Simulation summary

According to r2SCAN, LuBiTe3 [Fddd] has a cell volume per atom of 36.5 Å³/atom.